Relaxed structures from a DFT study of Ti on Zr's site at the prismatic ⟨a⟩ edge dislocation in Zr (P63/mmc)

They can include metastable forms and reference structures, such as a clean host or a free molecule. Learned potentials proposed many of the starting structures, and made any amorphous part.

The defect in the dipole's cell (TiZr647), relaxed in PBEsol with the first 414 atoms held:
648
Lattice="42.8226 0 0 1.4974 33.2304 0 0 0 10.2462" pbc="T T T"
Zr 25.672 1.623 0.001
Zr 35.514 1.585 0.002
Zr 22.397 1.718 0.001
Zr 38.797 1.658 0.001
Zr 19.105 1.843 0.001
Zr 42.098 1.768 0.001
Zr 2.595 1.905 0.001
Zr 5.899 1.98 0.001
Zr 9.207 1.999 0
Zr 12.515 1.992 0
Zr 15.815 1.95 0.001
Zr 27.325 4.314 0.002
Zr 30.59 4.271 0.002
Zr 33.858 4.281 0.002
Zr 37.131 4.336 0.002
Zr 24.057 4.397 0.002
Zr 40.414 4.427 0.001
Zr 20.778 4.509 0.001
Zr 0.894 4.551 0.001
Zr 17.471 4.646 0.001
Zr 4.231 4.682 0.001
Zr 7.544 4.727 0
Zr 10.853 4.735 0
Zr 14.162 4.714 0.001
Zr 28.981 7.032 0.002
Zr 32.212 7.011 0.002
Zr 35.45 7.041 0.002
Zr 25.745 7.098 0.002
Zr 38.702 7.116 0.001
Zr 22.488 7.199 0.002
Zr 41.988 7.227 0.001
Zr 19.185 7.325 0.002
Zr 2.51 7.369 0
Zr 5.886 7.537 -0.001
Zr 15.815 7.493 0.002
Zr 9.193 7.571 0
Zr 12.492 7.559 0
Zr 27.467 9.833 0.002
Zr 30.615 9.784 0.002
Zr 33.768 9.786 0.002
Zr 36.917 9.84 0.002
Zr 24.33 9.92 0.002
Zr 40.05 9.937 0.001
Zr 21.213 10.041 0.002
Zr 43.151 10.082 0
Zr 18.153 10.219 0.001
Zr 3.355 10.304 0
Zr 6.324 10.525 0
Zr 15.158 10.459 0
Zr 9.267 10.57 -0.001
Zr 12.204 10.558 0.001
Zr 41.447 12.831 0.001
Zr 1.659 13.036 0
Zr 19.847 12.976 0.001
Zr 4.687 13.236 0
Zr 16.818 13.181 0.001
Zr 7.727 13.33 0
Zr 10.751 13.344 0
Zr 13.777 13.309 0.001
Zr 42.86 15.772 0.001
Zr 18.414 15.911 0.001
Zr 3.085 15.954 0
Zr 15.351 16.044 0
Zr 6.154 16.076 0
Zr 9.221 16.135 0
Zr 12.281 16.124 0
Zr 1.485 18.677 0.001
Zr 4.565 18.797 0
Zr 16.923 18.771 0
Zr 7.654 18.88 0
Zr 10.747 18.906 0
Zr 13.839 18.861 0
Zr 2.952 21.513 0.001
Zr 6.061 21.604 0
Zr 12.302 21.647 0
Zr 15.416 21.59 0
Zr 9.18 21.653 0
Zr 1.312 24.213 0.001
Zr 4.434 24.31 0.001
Zr 17.028 24.303 0
Zr 7.579 24.374 0
Zr 10.735 24.395 0
Zr 13.888 24.37 0
Zr 2.624 26.989 0.001
Zr 5.873 27.066 0.001
Zr 9.109 27.109 0
Zr 12.341 27.111 0
Zr 15.57 27.069 0
Zr 43.692 29.613 0.001
Zr 4.163 29.723 0.001
Zr 17.263 29.738 0
Zr 7.441 29.791 0
Zr 10.717 29.817 0
Zr 13.992 29.8 0
Zr 41.984 32.232 0.001
Zr 22.217 32.285 0.001
Zr 2.478 32.367 0.001
Zr 18.929 32.405 0.001
Zr 5.774 32.464 0.001
Zr 9.064 32.509 0
Zr 12.359 32.514 0
Zr 15.648 32.483 0.001
Zr 37.167 0.782 2.563
Zr 20.722 0.927 2.562
Zr 40.465 0.885 2.563
Zr 0.959 1.019 2.562
Zr 17.437 1.04 2.562
Zr 4.252 1.104 2.562
Zr 7.548 1.144 2.562
Zr 10.858 1.146 2.562
Zr 14.158 1.115 2.562
Zr 28.945 3.427 2.563
Zr 32.221 3.416 2.563
Zr 35.497 3.45 2.563
Zr 25.674 3.481 2.563
Zr 38.778 3.525 2.563
Zr 22.4 3.577 2.563
Zr 42.074 3.641 2.563
Zr 19.111 3.702 2.562
Zr 2.565 3.772 2.562
Zr 5.868 3.815 2.562
Zr 9.192 3.811 2.562
Zr 12.52 3.81 2.562
Zr 15.829 3.793 2.562
Zr 30.59 6.118 2.563
Zr 33.822 6.127 2.563
Zr 24.126 6.227 2.563
Zr 27.36 6.154 2.563
Zr 37.06 6.177 2.563
Zr 20.871 6.325 2.563
Zr 40.314 6.259 2.563
Zr 0.78 6.364 2.562
Zr 4.149 6.444 2.561
Zr 7.514 6.436 2.561
Zr 10.855 6.436 2.562
Zr 14.204 6.439 2.563
Zr 17.565 6.43 2.563
Zr 32.183 8.837 2.564
Zr 25.886 8.916 2.563
Zr 29.029 8.854 2.564
Zr 35.339 8.866 2.564
Zr 38.481 8.937 2.563
Zr 22.765 9.011 2.563
Zr 41.598 9.038 2.562
Zr 19.672 9.122 2.563
Zr 1.852 9.156 2.561
Zr 7.788 9.242 2.561
Zr 10.742 9.245 2.56
Zr 13.693 9.245 2.559
Zr 4.849 9.253 2.56
Zr 16.643 9.253 2.563
Zr 39.957 11.738 2.563
Zr 21.299 11.835 2.563
Zr 43.042 11.869 2.562
Zr 3.256 12.031 2.561
Zr 18.245 11.991 2.562
Zr 6.252 12.135 2.561
Zr 9.245 12.12 2.561
Zr 12.247 12.128 2.562
Zr 15.234 12.129 2.562
Zr 41.419 14.58 2.563
Zr 19.847 14.716 2.562
Zr 1.649 14.751 2.562
Zr 4.686 14.91 2.562
Zr 16.806 14.877 2.562
Zr 7.721 14.977 2.562
Zr 10.741 14.984 2.562
Zr 13.764 14.97 2.562
Zr 42.862 17.494 2.562
Zr 18.396 17.64 2.562
Zr 3.083 17.668 2.562
Zr 6.146 17.778 2.561
Zr 9.209 17.829 2.561
Zr 12.265 17.821 2.561
Zr 15.333 17.754 2.562
Zr 1.455 20.429 2.563
Zr 16.929 20.532 2.562
Zr 4.534 20.555 2.562
Zr 7.631 20.631 2.562
Zr 13.832 20.615 2.561
Zr 10.731 20.654 2.562
Zr 2.863 23.314 2.562
Zr 6 23.404 2.562
Zr 12.303 23.443 2.561
Zr 15.45 23.387 2.561
Zr 9.15 23.45 2.561
Zr 43.78 26.027 2.563
Zr 4.234 26.131 2.562
Zr 17.187 26.119 2.561
Zr 7.483 26.199 2.562
Zr 10.718 26.221 2.562
Zr 13.95 26.192 2.561
Zr 42.052 28.706 2.563
Zr 2.528 28.824 2.562
Zr 18.88 28.819 2.561
Zr 5.808 28.908 2.562
Zr 15.611 28.906 2.561
Zr 9.079 28.956 2.562
Zr 12.346 28.957 2.561
Zr 40.349 31.346 2.563
Zr 20.542 31.496 2.562
Zr 43.67 31.486 2.562
Zr 4.143 31.59 2.562
Zr 17.265 31.596 2.562
Zr 7.425 31.656 2.562
Zr 10.708 31.683 2.562
Zr 13.991 31.662 2.562
Zr 25.672 1.623 5.125
Zr 35.515 1.585 5.125
Zr 22.397 1.718 5.124
Zr 38.797 1.658 5.125
Zr 19.105 1.843 5.124
Zr 42.098 1.768 5.124
Zr 2.595 1.905 5.124
Zr 5.899 1.98 5.124
Zr 9.207 1.999 5.123
Zr 12.515 1.992 5.123
Zr 15.815 1.95 5.124
Zr 27.325 4.314 5.125
Zr 30.59 4.271 5.125
Zr 33.857 4.28 5.125
Zr 37.131 4.336 5.125
Zr 24.057 4.397 5.125
Zr 40.414 4.427 5.124
Zr 20.778 4.509 5.124
Zr 0.894 4.551 5.124
Zr 17.471 4.646 5.124
Zr 4.231 4.682 5.124
Zr 7.544 4.728 5.123
Zr 10.853 4.735 5.123
Zr 14.162 4.714 5.124
Zr 28.981 7.032 5.125
Zr 32.212 7.011 5.125
Zr 35.45 7.041 5.125
Zr 25.745 7.098 5.125
Zr 38.702 7.116 5.125
Zr 22.489 7.199 5.125
Zr 41.988 7.227 5.124
Zr 19.185 7.325 5.125
Zr 2.51 7.369 5.123
Zr 5.886 7.537 5.122
Zr 15.815 7.493 5.125
Zr 9.193 7.571 5.123
Zr 12.492 7.559 5.123
Zr 27.467 9.833 5.125
Zr 30.615 9.784 5.125
Zr 33.768 9.786 5.125
Zr 36.917 9.84 5.125
Zr 24.33 9.92 5.125
Zr 40.05 9.937 5.124
Zr 21.213 10.041 5.125
Zr 43.151 10.082 5.123
Zr 18.153 10.219 5.124
Zr 3.355 10.304 5.123
Zr 6.324 10.525 5.123
Zr 15.158 10.459 5.123
Zr 9.267 10.57 5.123
Zr 12.204 10.558 5.124
Zr 41.447 12.831 5.124
Zr 1.659 13.036 5.123
Zr 19.847 12.975 5.125
Zr 4.687 13.236 5.123
Zr 16.818 13.181 5.124
Zr 7.727 13.33 5.123
Zr 10.75 13.344 5.123
Zr 13.776 13.309 5.124
Zr 42.86 15.772 5.124
Zr 18.414 15.911 5.124
Zr 3.085 15.954 5.123
Zr 15.351 16.044 5.124
Zr 6.154 16.076 5.123
Zr 9.221 16.135 5.123
Zr 12.281 16.124 5.123
Zr 1.485 18.677 5.124
Zr 4.565 18.797 5.123
Zr 16.923 18.771 5.124
Zr 7.654 18.88 5.123
Zr 10.747 18.906 5.123
Zr 13.839 18.861 5.123
Zr 2.952 21.513 5.124
Zr 6.061 21.604 5.123
Zr 12.302 21.647 5.123
Zr 15.416 21.59 5.123
Zr 9.18 21.653 5.123
Zr 1.312 24.213 5.125
Zr 4.434 24.31 5.124
Zr 17.028 24.303 5.123
Zr 7.579 24.374 5.123
Zr 10.735 24.395 5.123
Zr 13.888 24.37 5.123
Zr 2.624 26.989 5.124
Zr 5.873 27.066 5.124
Zr 9.109 27.109 5.123
Zr 12.341 27.111 5.123
Zr 15.57 27.069 5.123
Zr 43.693 29.613 5.124
Zr 4.163 29.723 5.124
Zr 17.263 29.738 5.123
Zr 7.441 29.791 5.123
Zr 10.717 29.817 5.123
Zr 13.992 29.8 5.123
Zr 41.984 32.232 5.124
Zr 22.217 32.285 5.124
Zr 2.478 32.367 5.124
Zr 18.929 32.405 5.124
Zr 5.774 32.464 5.124
Zr 9.064 32.509 5.124
Zr 12.359 32.514 5.123
Zr 15.648 32.483 5.124
Zr 37.167 0.782 7.686
Zr 20.722 0.927 7.685
Zr 40.465 0.885 7.686
Zr 0.959 1.019 7.685
Zr 17.437 1.04 7.685
Zr 4.252 1.104 7.685
Zr 7.547 1.144 7.685
Zr 10.857 1.146 7.685
Zr 14.158 1.115 7.685
Zr 28.945 3.427 7.686
Zr 32.221 3.416 7.686
Zr 35.497 3.45 7.686
Zr 25.674 3.481 7.686
Zr 38.778 3.526 7.686
Zr 22.4 3.577 7.686
Zr 42.074 3.641 7.686
Zr 19.111 3.702 7.685
Zr 2.565 3.772 7.686
Zr 5.868 3.815 7.685
Zr 9.192 3.811 7.685
Zr 12.52 3.81 7.685
Zr 15.829 3.793 7.685
Zr 30.59 6.118 7.686
Zr 33.822 6.127 7.686
Zr 24.126 6.227 7.686
Zr 27.36 6.154 7.686
Zr 37.06 6.177 7.686
Zr 20.871 6.325 7.686
Zr 40.314 6.259 7.686
Zr 0.78 6.364 7.685
Zr 4.149 6.444 7.684
Zr 7.513 6.436 7.684
Zr 10.855 6.436 7.685
Zr 14.203 6.439 7.686
Zr 17.565 6.43 7.686
Zr 32.183 8.837 7.687
Zr 25.886 8.916 7.686
Zr 29.029 8.854 7.687
Zr 35.339 8.866 7.687
Zr 38.481 8.937 7.686
Zr 22.765 9.011 7.686
Zr 41.598 9.038 7.685
Zr 19.672 9.122 7.686
Zr 1.852 9.156 7.684
Zr 7.788 9.242 7.684
Zr 10.742 9.245 7.683
Zr 13.693 9.245 7.682
Zr 4.849 9.253 7.683
Zr 16.643 9.253 7.686
Zr 39.957 11.738 7.686
Zr 21.299 11.835 7.686
Zr 43.042 11.869 7.685
Zr 3.256 12.031 7.684
Zr 18.245 11.991 7.685
Zr 6.252 12.135 7.684
Zr 9.245 12.12 7.684
Zr 12.247 12.129 7.685
Zr 15.234 12.129 7.685
Zr 41.419 14.58 7.686
Zr 19.847 14.716 7.685
Zr 1.649 14.751 7.685
Zr 4.686 14.91 7.685
Zr 16.806 14.877 7.685
Zr 7.721 14.977 7.685
Zr 10.741 14.984 7.685
Zr 13.764 14.969 7.685
Zr 42.862 17.494 7.685
Zr 18.396 17.64 7.685
Zr 3.083 17.668 7.685
Zr 6.146 17.778 7.684
Zr 9.209 17.829 7.684
Zr 12.265 17.821 7.684
Zr 15.333 17.754 7.685
Zr 1.455 20.429 7.686
Zr 16.929 20.532 7.684
Zr 4.534 20.555 7.685
Zr 7.631 20.631 7.685
Zr 13.832 20.615 7.684
Zr 10.731 20.654 7.685
Zr 2.863 23.314 7.685
Zr 6 23.404 7.685
Zr 12.303 23.443 7.684
Zr 15.45 23.387 7.684
Zr 9.15 23.45 7.684
Zr 43.78 26.027 7.686
Zr 4.234 26.131 7.685
Zr 17.187 26.119 7.684
Zr 7.483 26.199 7.685
Zr 10.719 26.221 7.684
Zr 13.95 26.192 7.684
Zr 42.052 28.706 7.686
Zr 2.528 28.824 7.685
Zr 18.88 28.819 7.685
Zr 5.808 28.908 7.685
Zr 15.611 28.906 7.684
Zr 9.079 28.956 7.684
Zr 12.346 28.957 7.685
Zr 40.349 31.346 7.686
Zr 20.542 31.496 7.685
Zr 43.67 31.486 7.686
Zr 4.143 31.59 7.685
Zr 17.265 31.596 7.685
Zr 7.425 31.656 7.685
Zr 10.708 31.683 7.685
Zr 13.991 31.662 7.685
Zr 32.231 1.548 0.002
Zr 28.947 1.563 0.001
Zr 29.076 12.608 0.002
Zr 32.177 12.577 0.002
Zr 35.277 12.611 0.002
Zr 25.98 12.687 0.002
Zr 38.373 12.695 0.002
Zr 22.896 12.801 0.002
Zr 30.637 15.405 0.002
Zr 33.691 15.408 0.001
Zr 27.572 15.468 0.001
Zr 36.757 15.468 0.002
Zr 24.505 15.571 0.002
Zr 39.818 15.589 0.002
Zr 21.459 15.733 0.001
Zr 26.092 18.335 0.001
Zr 29.138 18.261 0.004
Zr 32.151 18.251 0.003
Zr 35.174 18.254 0.001
Zr 38.213 18.343 0.002
Zr 23.053 18.491 0
Zr 41.251 18.513 0.001
Zr 19.999 18.651 0
Zr 27.655 21.087 0.001
Zr 33.65 21.1 0.003
Zr 36.635 21.096 0
Zr 39.637 21.228 0
Zr 21.606 21.376 0
Zr 42.685 21.39 0.002
Zr 18.519 21.498 0
Zr 26.266 23.971 0.013
Zr 29.206 23.956 0.036
Zr 32.125 23.964 0.047
Zr 35.07 23.99 0.009
Zr 38.017 23.975 0.008
Zr 23.242 24.091 0.002
Zr 41.038 24.1 0.003
Zr 20.151 24.204 -0.001
Zr 28.766 26.768 0.005
Zr 32.097 26.778 0
Zr 35.451 26.792 0.001
Zr 38.82 26.786 0.002
Zr 22.067 26.89 0.003
Zr 42.167 26.886 0.003
Zr 18.807 26.99 0.001
Zr 27.122 29.417 0.004
Zr 30.428 29.415 -0.001
Zr 33.751 29.409 0.004
Zr 37.08 29.416 0.001
Zr 23.829 29.511 0
Zr 40.379 29.478 0.001
Zr 20.539 29.637 0
Zr 28.785 32.106 0.001
Zr 32.086 32.082 0.001
Zr 35.393 32.086 0.001
Zr 38.688 32.14 0.001
Zr 25.507 32.17 0.001
Zr 30.646 21.137 0.051
Zr 27.292 0.738 2.563
Zr 30.579 0.714 2.563
Zr 33.875 0.724 2.563
Zr 24.012 0.808 2.562
Zr 27.494 11.632 2.563
Zr 30.609 11.581 2.563
Zr 33.732 11.585 2.563
Zr 36.85 11.643 2.563
Zr 24.39 11.721 2.563
Zr 32.16 14.327 2.563
Zr 29.067 14.364 2.563
Zr 35.251 14.368 2.563
Zr 25.983 14.451 2.562
Zr 38.34 14.456 2.563
Zr 22.905 14.563 2.562
Zr 30.621 17.108 2.563
Zr 33.677 17.107 2.563
Zr 27.556 17.183 2.562
Zr 36.747 17.18 2.563
Zr 24.49 17.304 2.562
Zr 39.815 17.31 2.563
Zr 21.442 17.475 2.562
Zr 29.127 19.941 2.563
Zr 32.135 19.908 2.563
Zr 35.16 19.915 2.563
Zr 26.088 20.038 2.562
Zr 38.204 20.032 2.563
Zr 23.06 20.23 2.561
Zr 41.231 20.239 2.563
Zr 20.012 20.41 2.561
Ti 30.674 22.634 2.564
Zr 33.54 22.671 2.562
Zr 36.519 22.736 2.563
Zr 27.798 22.756 2.562
Zr 24.77 22.973 2.561
Zr 39.519 22.976 2.564
Zr 21.707 23.168 2.561
Zr 42.57 23.182 2.563
Zr 18.59 23.296 2.561
Zr 30.475 25.589 2.562
Zr 27.123 25.734 2.561
Zr 33.771 25.671 2.564
Zr 37.073 25.717 2.564
Zr 23.768 25.883 2.561
Zr 40.451 25.893 2.564
Zr 20.451 26.013 2.561
Zr 28.798 28.496 2.562
Zr 32.082 28.48 2.562
Zr 35.405 28.512 2.563
Zr 25.468 28.574 2.562
Zr 38.72 28.564 2.563
Zr 22.162 28.705 2.562
Zr 30.43 31.228 2.563
Zr 33.732 31.23 2.563
Zr 27.134 31.264 2.562
Zr 37.046 31.26 2.563
Zr 23.836 31.371 2.562
Zr 32.231 1.548 5.124
Zr 28.947 1.563 5.125
Zr 29.076 12.608 5.124
Zr 32.177 12.577 5.124
Zr 35.277 12.611 5.124
Zr 25.98 12.687 5.124
Zr 38.373 12.695 5.125
Zr 22.896 12.801 5.125
Zr 30.637 15.405 5.125
Zr 33.691 15.407 5.125
Zr 27.572 15.468 5.124
Zr 36.757 15.468 5.124
Zr 24.505 15.571 5.124
Zr 39.818 15.589 5.125
Zr 21.459 15.733 5.124
Zr 26.092 18.335 5.123
Zr 29.138 18.261 5.121
Zr 32.151 18.25 5.123
Zr 35.174 18.254 5.125
Zr 38.213 18.343 5.124
Zr 23.053 18.491 5.125
Zr 41.252 18.513 5.124
Zr 19.998 18.651 5.124
Zr 27.655 21.087 5.125
Zr 30.647 21.137 5.075
Zr 33.65 21.099 5.122
Zr 36.635 21.096 5.126
Zr 24.652 21.218 5.129
Zr 39.637 21.228 5.127
Zr 21.606 21.376 5.123
Zr 42.685 21.39 5.124
Zr 18.519 21.498 5.123
Zr 26.267 23.971 5.109
Zr 29.207 23.955 5.085
Zr 32.126 23.964 5.082
Zr 35.071 23.99 5.119
Zr 38.017 23.975 5.12
Zr 23.242 24.091 5.121
Zr 41.038 24.1 5.125
Zr 20.151 24.205 5.123
Zr 25.383 26.791 5.125
Zr 28.765 26.767 5.118
Zr 32.096 26.778 5.124
Zr 35.45 26.792 5.126
Zr 38.82 26.786 5.126
Zr 22.067 26.89 5.121
Zr 42.168 26.886 5.124
Zr 18.806 26.99 5.123
Zr 27.122 29.417 5.121
Zr 30.428 29.415 5.126
Zr 33.751 29.409 5.121
Zr 37.081 29.416 5.125
Zr 23.829 29.511 5.124
Zr 40.379 29.478 5.125
Zr 20.538 29.637 5.123
Zr 28.785 32.106 5.124
Zr 32.086 32.082 5.125
Zr 35.394 32.085 5.125
Zr 38.689 32.14 5.125
Zr 25.507 32.17 5.125
Zr 27.291 0.736 7.686
Zr 30.581 0.713 7.686
Zr 33.875 0.723 7.686
Zr 24.012 0.808 7.685
Zr 27.494 11.631 7.686
Zr 30.609 11.58 7.686
Zr 33.733 11.584 7.686
Zr 36.85 11.643 7.686
Zr 24.39 11.72 7.686
Zr 32.16 14.326 7.686
Zr 25.983 14.449 7.686
Zr 29.066 14.362 7.686
Zr 35.252 14.366 7.686
Zr 38.34 14.455 7.686
Zr 22.905 14.562 7.685
Zr 30.62 17.108 7.686
Zr 33.678 17.108 7.686
Zr 27.556 17.18 7.685
Zr 36.749 17.176 7.686
Zr 24.49 17.3 7.685
Zr 39.816 17.308 7.686
Zr 21.442 17.474 7.685
Zr 29.134 19.918 7.685
Zr 32.133 19.895 7.686
Zr 35.163 19.913 7.686
Zr 26.087 20.03 7.685
Zr 38.207 20.027 7.686
Zr 23.055 20.232 7.684
Zr 41.234 20.24 7.686
Zr 20.011 20.411 7.684
Zr 30.674 22.638 7.686
Zr 33.599 22.665 7.685
Zr 36.542 22.735 7.686
Zr 27.738 22.755 7.685
Zr 24.763 22.997 7.684
Zr 39.52 22.984 7.687
Zr 21.706 23.17 7.684
Zr 42.57 23.181 7.686
Zr 18.588 23.296 7.684
Zr 30.457 25.642 7.685
Zr 27.129 25.721 7.685
Zr 33.756 25.662 7.686
Zr 37.067 25.711 7.687
Zr 23.753 25.892 7.684
Zr 40.455 25.896 7.687
Zr 20.449 26.016 7.684
Zr 28.784 28.49 7.685
Zr 32.088 28.478 7.686
Zr 35.398 28.508 7.686
Zr 25.471 28.572 7.685
Zr 38.716 28.561 7.686
Zr 22.161 28.704 7.685
Zr 30.427 31.228 7.686
Zr 33.733 31.225 7.686
Zr 27.133 31.261 7.686
Zr 37.045 31.258 7.686
Zr 23.835 31.371 7.685
Zr 24.652 21.218 10.24
Zr 25.383 26.791 10.244
